First-principles data

| Formula | Case | Functional | Remark | Share of the named motion in the band [%] |
|---|---|---|---|---|
| hydroxylated monoclinic HfO2(-111), with 2.3 terminal OH and 2.3 bridging OH per nm² | band of the bend of OH bonded to two Hf (mixed with the Hf-O stretch of OH bonded to two Hf; the 3rd highest in wavenumber of 3 such; one mode per cell) at the reacting site before the step O-HfCl3* + H2O → O-HfCl2(OH)* + HCl (earlier: HfCl4 binds at O-H and loses Cl as HCl), 1.3 nm² cell | r²SCAN+rVV10 | - | 70 |
| bare silicon (001) surface with a 2×1 reconstruction | band of the wag of GeH2 bonded to Ge (one mode per cell) at the reacting site after the step Ge2H6(g) → Ge2H5* + H* (at neighbouring atoms of two dimers in one row (bare Si and bare Si)), 2.4 nm² cell | r²SCAN+rVV10 | the product may have lower forms | 78 |
| α-cristobalite SiO2(101) slab bearing 4.9 single silanols (≡Si-OH) per square nanometer of surface | band of the bend of OH bonded to Si (mixed with the bend of CH bonded to two C and Ru; 2 modes per cell) at the reacting site after the step O-H* + Ru(EtCp)(dmpd) → O-Ru(EtCp)* + Hdmpd (dmpd = 2,4-dimethylpentadienyl), 1.6 nm² cell | r²SCAN+rVV10 | the product may have lower forms | 44 |
| surface-hydroxylated α-Al2O3(0001) with bridge-bonded OH at an areal density of 15.3 nm⁻² | band of the Mo-O stretch of O bonded to two Al and Mo (mixed with the skeletal bend at Al bonded to six O; one mode per cell) at the reacting site after the step O-H* + MoOCl4 → O-MoOCl3* + HCl, 1.4 nm² cell | r²SCAN+rVV10 | the product may have lower forms; less sure, as it couples to atoms that were held | 35 |